Simulation summary

1. CaMgZn2Al in I-4m2: r²SCAN ε1 at 633 nm -7.3, Im(ε) at 633 nm 22